First-principles data

Task: estimate the r²SCAN result for a neutral H interstitial in Hf₄BN₂ [Cmcm, #63] (supercell size: 42 atoms).
Answer: largest displacement magnitude among host-lattice atoms 0.045 Å

Q: What does GGA-PBEsol give for FrLuSe₂ [R-3m, #166]?
A: The formation energy from the elements is -1.6 eV/atom.